compound; symmetry; theory; calculated band gap [eV]; expt.
orthorhombic LaRhO3; -; r²SCAN+rVV10; 0.86; band gap = 1.35 eV
Ba8Zr7TiO24; Pm-3m; r²SCAN0; 5.39; -
CaBi4O8; P-1; DD-r²SCANH with spin-orbit coupling; 2.14; -
Ga2GeTe; I-42d; G0W0 with spin-orbit coupling; 0.90; -